First-principles data

At the DFT-PBEsol level, Cu$_2$NCl (space group C2, monoclinic) (using the Cu$_2$NBr cell parameters) shows a mean NN distance of 1.951 angstrom and a mean Cl-site bond distance (CN = 2) of 2.274 angstrom.
According to DFT-PBEsol, zinc-blende GaSb (space group F-43m) (+2% biaxial strain in the (001) plane, other dimensions held) has a mean NN distance of 2.682 angstrom, a distance from antimony to the closest atom in its first coordination shell of 2.682 angstrom and a longest Sb bond length in the first coordination shell of 2.682 angstrom.
At the DFT-PBEsol level, PbSrFeBiO$_6$ (space group F$\bar{4}$3m, cubic) (using the BaSrFeBiO$_6$ cell parameters) shows a mean NN distance of 2.111 angstrom and a mean Pb-site bond distance (CN = 12) of 2.900 angstrom.
According to DFT-PBEsol, NiCO3 (space group R-3c) (+1.5% shear strain between [11-20] and [1-100]) has a mean NN distance of 1.442 angstrom, a distance from nickel to the closest atom in its first coordination shell of 2.034 angstrom and a longest Ni bond length in the first coordination shell of 2.058 angstrom.
At the DFT-PBEsol level, ReTcB$_4$ (space group C2/m, monoclinic) (under biaxial strain of +1.5% in the (001) plane, other dimensions fixed) shows a mean NN distance of 1.964 angstrom, a distance from rhenium to the closest atom in its first coordination shell of 2.246 angstrom and a longest Re bond length in the first coordination shell of 2.275 angstrom.
According to DFT-PBE, BaCa$_2$PAs (space group P4mm, tetragonal) (under biaxial strain of +1.6% in the (100) plane, other dimensions fixed) has a mean NN distance of 2.899 angstrom, a distance from phosphorus to the closest atom in its first coordination shell of 2.771 angstrom and a longest P bond length in the first coordination shell of 3.080 angstrom.
At the DFT-PBEsol level, PdPtNi$_2$ (space group Pmm2, orthorhombic) (using the FePtNi$_2$ cell parameters) shows a mean NN distance of 2.522 angstrom and a mean Pd-site bond distance (CN = 12) of 2.579 angstrom.
At the DFT-PBEsol level, RuAl$_2$ (space group I4/mmm, tetragonal) (under biaxial strain of +1% in the (001) plane, other dimensions fixed) shows a mean NN distance of 2.606 angstrom, a distance from ruthenium to the closest atom in its first coordination shell of 2.606 angstrom and a longest Ru bond length in the first coordination shell of 3.158 angstrom.
At the DFT-PBEsol level, Ag$_5$CuSn$_2$ (space group Pmm2, orthorhombic) (under biaxial strain of -3% in the (100) plane, other dimensions fixed) shows a mean NN distance of 2.789 angstrom, a distance from tin to the closest atom in its first coordination shell of 2.798 angstrom and a longest Sn bond length in the first coordination shell of 2.893 angstrom.
At the DFT-PBEsol level, a sheet of MoS2 (+1.6% biaxial strain in its plane) shows a mean NN distance of 2.402 angstrom, a geometric thickness (center to center of the outermost atoms) of 3.084 angstrom, a distance from molybdenum to the closest atom in its first coordination shell of 2.402 angstrom and a longest Mo bond length in the first coordination shell of 2.402 angstrom.
According to DFT (LDA), CsBa$_2$ (space group P6$_3$/mmc, hexagonal) (remark: doubtful) has a mean NN distance of 4.378 angstrom, an a-axis length of 8.319 angstrom and a mean Ba-site bond distance (CN = 6) of 4.154 angstrom.
According to DFT-PBE, FeNi$_3$B$_2$ (space group Fmm2, orthorhombic) (under biaxial strain of +1.5% in the (100) plane, other dimensions fixed) has a mean NN distance of 2.150 angstrom, a distance from boron to the closest atom in its first coordination shell of 2.112 angstrom and a longest B bond length in the first coordination shell of 2.181 angstrom.
At the DFT (r2SCAN) level, ordered TaAs$_{0.5}$P$_{0.5}$ (space group Imm2, orthorhombic) (under biaxial strain of -3% in the (001) plane, other dimensions fixed) shows a mean NN distance of 2.500 angstrom, a distance from phosphorus to the closest atom in its first coordination shell of 2.480 angstrom and a longest P bond length in the first coordination shell of 2.496 angstrom.
According to DFT-PBE, a sheet of VMoSe4 has a mean NN distance of 2.512 angstrom, a geometric thickness (center to center of the outermost atoms) of 3.297 angstrom, an a-axis length of 3.314 angstrom, a unit-cell parameter b of 5.784 angstrom and a mean V-site bond distance (CN = 6) of 2.506 angstrom.
According to DFT-PBEsol, Mg$_5$ZnO$_6$ (space group Cmmm, orthorhombic) (under biaxial strain of +1% in the (001) plane, other dimensions fixed) has a mean NN distance of 2.111 angstrom, a distance from zinc to the closest atom in its first coordination shell of 2.110 angstrom and a longest Zn bond length in the first coordination shell of 2.161 angstrom.
According to rev-vdW-DF2, PbO (space group Pmn2$_1$, orthorhombic) (using the SnO cell parameters) has a mean NN distance of 2.253 angstrom.
At the DFT-PBEsol level, ordered HgS$_{0.5}$Se$_{0.5}$ (space group P$\bar{4}$m2, tetragonal) (using the Cd$_2$SSe cell parameters) shows a mean NN distance of 2.560 angstrom and a mean Hg-site bond distance (CN = 4) of 2.582 angstrom.
At the DFT-PBEsol level, HfWTi$_2$Si$_4$ (space group Pm, monoclinic) (+2% strain along [010], no Poisson relaxation) shows a mean NN distance of 2.505 angstrom, a distance from silicon to the closest atom in its first coordination shell of 2.421 angstrom and a longest Si bond length in the first coordination shell of 2.811 angstrom.
According to DFT-PBEsol, Re$_3$Co$_3$Pt$_2$ (space group P$\bar{6}$m2, hexagonal) (+0.75% [11$\bar{2}$0]/[0001] shear strain) has a mean NN distance of 2.572 angstrom, a distance from platinum to the closest atom in its first coordination shell of 2.606 angstrom and a longest Pt bond length in the first coordination shell of 2.693 angstrom.
According to DFT-PBE, In$_3$Ga$_4$As$_3$Sb$_4$ (space group R3m, rhombohedral) (+3% strain along [0001], no Poisson relaxation) has a mean NN distance of 2.661 angstrom, a distance from gallium to the closest atom in its first coordination shell of 2.534 angstrom and a longest Ga bond length in the first coordination shell of 2.755 angstrom.
According to DFT-PBEsol, InAlNSb (space group Cm, monoclinic) (under biaxial strain of +2% in the (010) plane, other dimensions fixed) has a mean NN distance of 2.185 angstrom, a distance from aluminum to the closest atom in its first coordination shell of 1.849 angstrom and a longest Al bond length in the first coordination shell of 1.918 angstrom.
According to DFT-PBEsol, infinite-layer CaFeO$_2$ (space group P4/mmm, tetragonal) (using the CaCuO$_2$ cell parameters) has a mean NN distance of 2.054 angstrom and a mean Fe-site bond distance (CN = 4) of 1.912 angstrom.
At the DFT-PBEsol level, ordered Mg$_{0.6}$Cd$_{0.4}$O (space group I4/mmm, tetragonal) (under biaxial strain of +2.4% in the (100) plane, other dimensions fixed) shows a mean NN distance of 2.192 angstrom, a distance from magnesium to the closest atom in its first coordination shell of 2.078 angstrom and a longest Mg bond length in the first coordination shell of 2.333 angstrom.
According to DFT-PBEsol, delta-Ni$_2$Si (+3% strain along [100], no Poisson relaxation) has a mean NN distance of 2.308 angstrom, a distance from nickel to the closest atom in its first coordination shell of 2.290 angstrom and a longest Ni bond length in the first coordination shell of 2.790 angstrom.
At the DFT (r2SCAN) level, delafossite CuTaN$_2$ (space group R$\bar{3}$m, rhombohedral) (-3% strain along [1$\bar{1}$00], no Poisson relaxation) shows a mean NN distance of 1.896 angstrom, a distance from copper to the closest atom in its first coordination shell of 1.838 angstrom and a longest Cu bond length in the first coordination shell of 1.838 angstrom.
According to DFT-PBE, chlorargyrite (AgCl) (+4.5% [001]/[110] shear strain) has a mean NN distance of 2.809 angstrom, a distance from chlorine to the closest atom in its first coordination shell of 2.809 angstrom and a longest Cl bond length in the first coordination shell of 2.809 angstrom.
According to DFT-PBE, Ga$_2$BAs$_3$ (space group Imm2, orthorhombic) (under biaxial strain of -3% in the (010) plane, other dimensions fixed) has a mean NN distance of 2.195 angstrom, a distance from arsenic to the closest atom in its first coordination shell of 2.069 angstrom and a longest As bond length in the first coordination shell of 2.448 angstrom.
According to DFT-PBE, CoFe (space group C2/m, monoclinic) (+4.5% strain along [010], no Poisson relaxation) has a mean NN distance of 2.447 angstrom, a distance from cobalt to the closest atom in its first coordination shell of 2.434 angstrom and a longest Co bond length in the first coordination shell of 2.530 angstrom.
At the DFT-PBEsol level, GaAl5N3As3 (space group P3m1) (on the lattice of GaAl5N3P3) shows a mean NN distance of 2.034 angstrom and a mean As-site bond distance (CN = 4) of 2.317 angstrom.
At the DFT-PBE level, L10 NiFe (space group P4/mmm, tetragonal) (+1.5% strain along [001], no Poisson relaxation) shows a mean NN distance of 2.516 angstrom, a distance from iron to the closest atom in its first coordination shell of 2.516 angstrom and a longest Fe bond length in the first coordination shell of 2.540 angstrom.
At the DFT (LDA) level, a sheet of GeP (+0.75% biaxial strain in its plane) shows a mean NN distance of 2.329 angstrom, a geometric thickness (center to center of the outermost atoms) of 4.872 angstrom, a distance from germanium to the closest atom in its first coordination shell of 2.321 angstrom and a longest Ge bond length in the first coordination shell of 2.438 angstrom.
According to DFT-PBE, MnP-type WP (space group Pnma, orthorhombic) (under biaxial strain of +2.25% in the (001) plane, other dimensions fixed) has a mean NN distance of 2.495 angstrom, a distance from phosphorus to the closest atom in its first coordination shell of 2.495 angstrom and a longest P bond length in the first coordination shell of 2.921 angstrom.